Compound; Symmetry; Case; Functional; Remark; Result
HCl adsorbed on (100)-oriented CoSi with Co/Si termination after predeposition of 16.2 Si atoms/nm²; -; supercell area of 1.17 nm²; RPBE//rev-vdW-DF2; "the same calculation in rev-vdW-DF2 missed its lab check on clean surfaces; the surface itself rearranges; the layer rearranges into a lower form than its reference; the layer is metastable"; E_ads (negative if bound) -0.44 eV
amorphous SiO2 with a surface OH concentration of 4.1 × 10¹⁴ cm⁻²; -; "etch step (*O)SiF3 + HBr(g) → *OH + SiBrF3(g) (HBr breaking the last Si-O back bond; once the site has reacted with 2 HF), Si site with initial Si-F bond lengths of 1.56, 1.57 and 1.57 Å and Si-O of 1.60 Å, cleavage of the 1.60 Å bond, 1.45 nm² surface cell"; HSE06-D3(BJ)//r²SCAN+rVV10 with a CCSD(T) cluster correction; "not checked against measurements; a better way to the gas may need less; one patch of a glass that a learned potential made; one site of one small amorphous model; the surface is metastable, as it has a lower form"; E_des of the gaseous product 0.42 eV
the reactant complex of the gas-phase abstraction Ir(EtCp)(cod) + OH → Ir(cyclo[C(CHCH3)CHCHCHCH])(cod) + H2O; -; "doublet; cod: 1,5-cyclooctadiene"; ωB97X-D3(BJ); -; "length of the C–H bond that is cleaved in the reaction 1.10 Å; Mayer bond index of the C-H bond that the reaction cleaves 0.94; r(O–H) for the bond made in the reaction 4.24 Å; Mayer bond order (MBO) of the O–H bond created during the reaction 0.00"
hydrolysis of the Ge–Si bond in the SiGe cluster model Ge(SiH3)(OH)2-SiH3 by H2O in aqueous solution; -; model with 3 extra explicit waters, reacting associatively in pure water; r²SCAN-D4/SMD//B3LYP-D4; "this method missed its lab check; the change with temperature is unreliable; ωB97M-V's barriers for Ge and SiGe are far above those from measured etch rates"; "log10 of the per-bond transition state theory rate in s⁻¹ at 80 °C in pure H2O -10.4; log10 of the per-bond transition state theory rate in s⁻¹ at 160 °C in pure H2O -7.7"
Dy-doped, O-deficient tetragonal ZrO2 (P42/nmc) with Dy on 18.8% of cation sites and compensating vacancies on 4.69% of O sites; -; fully relaxed, single Zr26Dy6O61 SQS; DFT-r2SCAN; "not checked against measurements; the tetragonal cell is distorted, and is tetragonal only on average; nearer to cubic than to tetragonal"; mean optical dielectric constant 4.86
freestanding HfO2 membrane with (011) faces and 8 cation layers, derived from the polar oIII polymorph (Pca2_1); -; c as polar axis, N and F replacing O on the (+) and (−) surfaces respectively, 1 each per 37 Å² cell; r²SCAN+rVV10; not checked against measurements; cation interlayer relaxation Δd_7,8 vs. bulk (counted from the P+ surface) -9.7 %
Co(0001)-supported Ir3 cluster; -; most stable cluster geometry obtained, surface reaction not included; RPBE; the same calculation in r2SCAN+rVV10 missed its lab check; "−E_form per atom of the adsorbed cluster, relative to isolated adatoms (positive = stable) 0.35 eV; adatom detachment energy (one atom, final state an isolated adatom) 0.72 eV; energy per atom relative to the bulk metal 1.20 eV; E_bind per atom, free-atom reference (positive = stable) 5.32 eV"
defect complex of an oxygen vacancy and an added sulfur atom near the a-Al2O3/a-InGaZnO4 heterointerface; -; 0.4 Å into the a-Al2O3 from interface 2; DFT-HSE06; "one site in one model; includes a wider rearrangement of the stack; an unsure charge correction; a lower structure may be missing; not checked against measurements"; "detachment energy of sulfur as a free atom, with the charge state staying at +2 2.63 eV; S binding energy with EF at midgap of a-InGaZnO4 (free-atom reference, positive = bound) 2.63 eV; binding energy Eb referenced to an isolated S atom, positive for a bound state, for the Fermi level at the conduction band minimum of amorphous InGaZnO4 2.65 eV"
gaseous FeH2(CO)2⁻; -; doublet, anion of: dicarbonyldihydridoiron; B2GP-PLYP-D3(BJ)//ωB97X-D3(BJ); -; quartet–doublet electronic energy gap (EQ − ED) 0.75 eV
gaseous SiMe(nBu); -; name: butyl(methyl)silicon; ωB97M-V//ωB97X-D3(BJ); not checked against measurements; adiabatic ionization potential 7.17 eV
1H-WSe2 monolayer, free-standing, with two side-by-side Se vacancies in the upper Se plane and one W atom; -; adsorbed from above, 79-atom sheet supercell; r²SCAN+rVV10; -; "E_HOMO − E_vac (atom side) -4.79 eV; LUMO energy referenced to vacuum at the atom-bearing face -4.03 eV"
gas-phase dissociative ionization e⁻ + Me2SO → CH3S(O)CH2 + H⁺ + 2 e⁻; -; parent molecule: dimethyl sulfoxide; r²SCAN-D4//ωB97X-D3(BJ); not checked against measurements; thermochemical threshold at 0 K 17.69 eV
bare Ir(111); -; "C atom (bonded to 2 H, O and C; one of 4 alike) of intact adsorbed Si(OEt)4, coverage 0.98 per nm²"; r²SCAN+rVV10; -; "minimum C–H bond length 1.09 Å; longest C–H bond length 1.10 Å; r(C-O) 1.46 Å; d_C-C 1.51 Å; z coordinate relative to the highest non-hydrogen atom of the slab without adsorbate 3.1 Å"
a-In–Ga–Zn–O with cation ratio In:Ga:Zn = 1:3:6; -; O atom (neighbours Ga at 1.84 Å (which has 4 O), Zn at 1.94 Å (5 O), Zn at 2.31 Å (5 O), In at 2.34 Å (6 O)), quenched structure 1, no defects, broadening of 1 eV, energy axis shifted so the ZnO peak matches experiment; r²SCAN with a full core hole; "not checked against measurements; a learned potential made the glass"; "O K-edge XANES peak height (absolute cross section, peak 1 of 5) 1.01 Mb; σ_peak (O K-edge, 2nd of 5 peaks) 0.87 Mb; O K-edge XAS peak height (absolute cross section, 3rd of 5 peaks) 0.69 Mb; O K-edge XAS intensity at the top of peak 4 of 5 (as a cross section) 0.68 Mb; O K-edge XAS intensity at the top of peak 5 of 5 (as a cross section) 0.46 Mb"
zinc-blende InP; F-43m; B on P's site; DFT-HSE06; -; "zero-phonon line for electron capture in charge state -1 0.84 eV; lattice reorganization energy λ (e⁻ capture, initial q = -1) 0.21 eV; mean phonon energy ħω for electron capture at q = -1 35 meV; lower limit of the Huang-Rhys parameter for electron capture at q = -1 6.0; configuration-coordinate crossing-point barrier for electron capture by the -1 charge state 0.48 eV; luminescence peak if a centre of charge -1 captures an electron radiatively 0.63 eV"
model native oxide of W: a-WO3, 4.1 OH nm⁻²; -; "reaction O-H* + Hf(NMe2)4 → O-Hf(NMe2)3* + HNMe2 (Hf(NMe2)4 = tetrakis(dimethylamido)hafnium) at a full inhibitor layer of acetic acid (bound by AcOH + OH* → C2H3O2* + H2O; 3.4 per nm²), less one molecule per cell,, lateral cell area 1.46 nm², under 10 Pa of gas"; transition-state theory on HSE06-D3(BJ)//r²SCAN+rVV10; "not checked against measurements; from a constrained structure, not a true saddle; its electronic state is in doubt; may be too low, as electrons probably enter the slab's coarsely sampled conduction band; one patch of a glass that a learned potential made; the constraint may raise the top; with estimated vibrations"; "log₁₀ of the net reaction rate per surface site (s⁻¹) at 150 °C, side reactions ignored -2.0; log₁₀ of the net reaction rate per surface site (s⁻¹) at 250 °C, side reactions ignored -2.6; log₁₀ of the net reaction rate per surface site (s⁻¹) at 350 °C, side reactions ignored -3.0"
gas-phase reaction AlEt3(NH2Me) → AlEt3 + MeNH2; -; -; PBE0-D3(BJ); -; "d(Al-N) to the leaving ligand in the reactant 2.061 Å; Wiberg-Mayer bond order to the leaving group (total) 0.41; relaxed force constant of the dissociating bond 106 N/m; Bader charge of the leaving ligand in the reactant 0.02 e; ΔE_elec for dissociation into unrelaxed fragments 150 kJ mol⁻¹"
hafnium mononitride; Fm-3m, #225; Al diffusion by exchange with a vacancy, substitutional on the Hf site, paired with V_Hf; RPBE on r²SCAN geometries; the same calculation in r2SCAN missed its lab check; activation energy of diffusion at a fixed vacancy concentration 3.68 eV
gaseous Sn(NH2)⁻; -; triplet, anion of: amidotin; ωB97M-V//ωB97X-D3(BJ); the singlet is spin-contaminated, so the true gap is probably about twice this; singlet–triplet electronic energy gap (ES − ET) 0.14 eV
amorphous In-Zn oxide (In:Zn = 1:1); -; O atom (of those within 4 Å) whose 1s level changes most at an O vacancy holding one H (charge +1); LAK ΔSCF on r²SCAN geometries; "not checked against measurements; a learned potential made the glass; some sites include a lasting rearrangement of the glass"; O 1s XPS BE shift variability between sites (1 SD, n = 12) 0.26 eV
vacuum-separated ZrO2 (112) slab containing 8 cation planes and constructed from the tetragonal structure (space group P42/nmc); -; planes indexed using lattice constants 3.6, 3.6, 5.2 Å, after adsorption of 3 H2O on each face of the 37 Å² cell; r²SCAN on r²SCAN+rVV10 geometries; "the same calculation in r2SCAN+rVV10 missed its lab check; it may have no barrier to the lower form; only metastable"; "surface formation energy (mean of both faces, relative to the crystal and free H2O at 0 K) -0.26 J/m2; average adsorption energy E_ads per H2O molecule, referenced to the clean slab (negative if favourable) -1.519 eV"
InGaZnO4 with an amorphous structure; -; "O vacancy (charge +1; the missing O was bonded to 2 In, 1 Ga and 1 Zn; nearest metals In at 2.0 Å, Zn at 2.2 Å, Ga at 2.3 Å, In at 2.8 Å and Zn at 3.2 Å)"; DFT-HSE06; "not checked against measurements; a learned potential made the glass; it may ionize in a larger cell"; energy relative to the average of the two neighboring charge states (positive if this form is never stable) 0.63 eV
breakdown of Ni(C2H4)Cl already adsorbed on Al/Ni-terminated NiAl(110) into NiCl* and C2H4*; -; -; r²SCAN+rVV10//rev-vdW-DF2; "the same calculation in rev-vdW-DF2 missed its lab check; only an estimate, as no saddle converged"; activation barrier relative to the adsorbed reactant 1.08 eV
unpassivated Si(111)-2×2 surface with silicon adatoms; -; "reaction SiH2Cl2(g) → SiH2Cl* + Cl* (dissociative adsorption; SiH2Cl goes to the Si rest atom and Cl to the Si adatom) at an adatom and the nearest rest atom (bare Si and bare Si), 1.54 nm² supercell"; HSE06-D3(BJ)//r²SCAN+rVV10; r2SCAN+rVV10 missed its lab check on barriers; "activation energy from the adsorbed state 0.26 eV; apparent activation energy (TS relative to the separated reactants) -0.26 eV; reverse reaction barrier 2.14 eV; overall activation energy, largest rise from any state to a later one 0.26 eV"